When the [Ru(C2H5O7P2)(H2O)4] species in an aqueous medium (octahedral, doublet, ligand bound by 2 phosphoryl O, protonated at alcohol O and phosphoryl O; ligand, in any protonation state: 1-hydroxyethane-1,1-diphosphonate) is calculated with ωB97M-V/SMD//B3LYP-D4 with no outer waters, the lowest Wiberg bond order from Ru to the ligand's phosphoryl O is 0.48, the highest Wiberg bond order from Ru to the ligand's phosphoryl O is 0.56, the smallest Ru–O(water) Wiberg bond index (WBI) is 0.32 and the greatest Ru–O_w Wiberg index among the water ligands is 0.35. When the aqueous [Ru(C2H5O7P2)(OH)(H2O)3]⁻ ion (octahedral, doublet, ligand bound by 2 phosphoryl O, protonated at alcohol O and phosphoryl O; ligand, in any protonation state: 1-hydroxyethane-1,1-diphosphonate) is calculated with ωB97M-V/SMD//B3LYP-D4 with no outer waters, the lowest Wiberg bond order from Ru to the ligand's phosphoryl O is 0.33, the highest Wiberg bond order from Ru to the ligand's phosphoryl O is 0.48, the WBI of the Ru–O(hydroxide) bond is 0.69, the smallest Ru–O(water) Wiberg bond index (WBI) is 0.30 and the greatest Ru–O_w Wiberg index among the water ligands is 0.34.